| Compound | Symmetry | Case | Method | Remark | Result |
|---|---|---|---|---|---|
| RuB₂ (ruthenium diboride) | - | (100) thin film, ca. 10 Å thick, outermost ruthenium exchanged for iron | hybrid DFT (HSE06) | - | mean density of states in a window of roughly ±0.2 eV centred on E_F 0.231 states/eV per atom |
| orthorhombic FeCo₅Ni₁₂ | Cmmm | (010) face, slab thickness = 10.5 Å | HSE12 | - | mean density of states in a window of roughly ±0.2 eV centred on E_F 0.167 states/eV per atom; spin polarization near E_F 29.37 %; max. atomic spin moment m_s 3.406 μB |
| FeIr2 | C2/m | (100) surface, 4.7 Å film | HSE12s | not the ground state | mean density of states in a window of roughly ±0.2 eV centred on E_F 0.532 states/eV per atom; spin polarization near E_F -1.88 %; max. atomic spin moment m_s 3.738 μB |
| rhombohedral RuCuZn₂ | R3̄m | (112̄0) face, slab thickness = 13.4 Å | DFT (PBEsol) | - | mean density of states in a window of roughly ±0.2 eV centred on E_F 0.587 states/eV per atom |